DFT results

## In4PSb3 [R3m], neutral Sb interstitial, 32-atom cell, from the pure elements
TM results
remark: doubtful: it includes the strain energy of another functional's geometry
E_f: 1.67 eV

## In4NAs2Sb [R3m], neutral In antisite on the As site (site 1 of 2), 32-atom cell, from the pure elements
GGA-PBEsol results
E_f: 1.70 eV

## RhAu2Bi4 [C2/m], neutral Au vacancy (next to 6 Bi and 2 Rh), 28-atom cell, from the pure elements
GGA-PBEsol results
E_f: 0.49 eV

## Cd5ZnS5Te [Cm], neutral interstitial H atom, 36-atom cell, from the pure elements
GGA-PBEsol results
remark: doubtful
E_f: 1.58 eV

## HPbOI [C2/m], neutral I vacancy, 32-atom cell, from the pure elements
r2SCAN+rVV10 results
E_f: 3.38 eV

## SnGe5Se5Te [P3m1], neutral Ge antisite on the Te site, 48-atom cell, from the pure elements
PET-MAD-S 1.6 (machine-learned potential) results
remark: doubtful: it relaxed to a cell whose proportions differ from the given one's by over 8%
E_f: 1.36 eV

## RuIrO4 [I41md], neutral interstitial H atom, 24-atom cell, from the pure elements
r²SCAN results
E_f: 0.01 eV

## MgBi4O8 [P-1], neutral Bi vacancy (site 2 of 3), 26-atom cell, from the pure elements
r²SCAN results
E_f: 5.86 eV

## RuRhPtAl3 [Amm2], neutral Al vacancy (next to 6 Al, 2 Pt, 4 Rh and 2 Ru), 24-atom cell, from the pure elements
HSE results
remark: doubtful: it includes the strain energy of another functional's geometry
E_f: 3.16 eV

## LiCa4B3N6 [Im-3m], neutral interstitial H atom, 28-atom cell, from the pure elements
WC results
remark: doubtful: it includes the strain energy of another functional's geometry
E_f: 1.52 eV

## Sr2InRh3Sn4 [P-4m2], neutral In antisite on the Sn site (site 2 of 3), 30-atom cell, from the pure elements
SevenNet-l3i5 (machine-learned potential) results
E_f: 0.41 eV

## W2MoAl3N6 [P3m1], neutral W vacancy (site 1 of 2), 48-atom cell, from the pure elements
LDA results
remark: doubtful: it includes the strain energy of another functional's geometry
E_f: 2.70 eV

## Al5P2Sb3 [R3m], neutral P vacancy (site 1 of 2), 70-atom cell, from the pure elements
LDA results
remark: doubtful: it includes the strain energy of another functional's geometry
E_f: 3.43 eV

## WMn2Si [P4/mmm], neutral Si vacancy, 32-atom cell, from the pure elements
MACE-MPA-0 (machine-learned potential) results
E_f: 2.93 eV

## Hg4SSe2Te [P1], neutral Se vacancy (site 1 of 2), 32-atom cell, from the pure elements
HSE results
remark: doubtful: it includes the strain energy of another functional's geometry
E_f: 1.38 eV

## MgCdHgTe3 [P-4m2], neutral Cd vacancy, 24-atom cell, from the pure elements
r²SCAN results
E_f: 2.97 eV

## Ca2AgAl7 [P4mm], neutral interstitial C atom, 40-atom cell, from the pure elements
BEEF-vdW results
remark: doubtful: it includes the strain energy of another functional's geometry
E_f: 2.31 eV

## LaY2Cu2Al7 [C2/m], neutral Al vacancy (7-fold site), 36-atom cell, from the pure elements
PET-OMat-S (machine-learned potential) results
E_f: 1.87 eV

## Ru3Te8 [R-3], neutral Ru interstitial, 33-atom cell, Ru-rich
HSE results
remark: doubtful: it includes the strain energy of another functional's geometry
E_f: -2.47 eV

## Mg3Ir2RhSn3 [P-62m], neutral Mg-on-Sn antisite, 27-atom cell, from the pure elements
optPBE-vdW results
remark: doubtful
E_f: 0.11 eV

## La3Rh2In3 [P-1], neutral La vacancy (14-fold site), 32-atom cell, from the pure elements
GGA-PBEsol results
E_f: 2.49 eV

## Ti4CoBi2 [C2/c], neutral Ti vacancy, 28-atom cell, from the pure elements
LDA results
remark: doubtful: it includes the strain energy of another functional's geometry
E_f: 2.16 eV

## TaWIr6 [P4/mmm], neutral Ir antisite on the Ta site, 32-atom cell, from the pure elements
GGA-PBEsol results
E_f: 3.11 eV

## Re4Al11 [P-1], neutral Re antisite on the Al site (site 5 of 6), 30-atom cell, Re-rich
HSE results
remark: doubtful: it includes the strain energy of another functional's geometry
E_f: 1.27 eV